- Ag5Sn (space group Cmmm), (100) surface, 4.2 Å film: LDA (VWN) density of states within about 0.2 eV of the Fermi level 0.370 states/eV per atom